DFT results

Q: What does r2SCAN give for the (011) surface plane of monoclinic zinc tungstate (O termination above Zn)?
A: The calculated E$_{gap}$ at the surface is 3.29 eV.

Task: estimate the r2SCAN result for the (111) surface plane of cubic YbCu$_{4}$Cd (#216) (half a plane of Cd termination above Cu and, on the other side, half a plane of Cd termination above 3 Cu).
Answer: average surface energy of the two slab faces 1.38 J/m² and mean surface stress (f$_{xx}$ + f$_{yy}$)/2 (tension positive) 0.8 N/m